Calculated properties

Ruthenium on the iron site (Ru_{Fe}) (site 1 of 3) in Ti4Fe3Pd (space group P4/mmm) (1 in 12) was studied in PBEsol, where its electronic density of states near the Fermi level (within about 0.4 eV) equals 0.886 states/eV per atom, its spin polarization near EF equals 10.03 %, its total spin moment per cell equals 1.373 μ_B and its highest spin magnetic moment among all atomic sites equals 0.560 μ_B. LaPdSi (100) (space group I41md) (8.5 Å film) was studied in r²SCAN+D3(BJ)-ATM, where its E_vac − EF equals 3.25 eV. ScPt2Zn (100) (space group I-4m2) (5.7 Å film) was studied in r2SCAN, where its mean NN distance equals 2.678 Å, its slab thickness between the outermost nuclei equals 3.865 Å and its minimum distance between any two atoms equals 2.619 Å. Ba2TaS2Se2 (100) (space group I4/mmm) (4.8 Å film) was studied in rev-vdW-DF2 (remark: doubtful: it includes the strain energy of another functional's geometry), where its surface formation energy equals 0.64 J/m^2.